ordered In<sub>1.5</sub>Al<sub>0.5</sub>O<sub>3</sub> (R-3) | DD-r2SCANH with spin-orbit coupling | energy by which the lowest direct gap exceeds the band gap with the DD-r2SCANH functional 0.15 eV
Ba<sub>2</sub>Sb<sub>3</sub> (P2<sub>1</sub>/c) | DD-r2SCANH with spin-orbit coupling | energy by which the lowest direct gap exceeds the band gap with the DD-r2SCANH functional 0.19 eV
Ge<sub>2</sub>SiSe<sub>6</sub> (I-42d) | DD-r2SCANH with spin-orbit coupling | energy by which the lowest direct gap exceeds the band gap with the DD-r2SCANH functional 0.09 eV
SrBiO<sub>3</sub> (P2<sub>1</sub>/c) | DD-r2SCANH with spin-orbit coupling | energy by which the lowest direct gap exceeds the band gap with the DD-r2SCANH functional 0.80 eV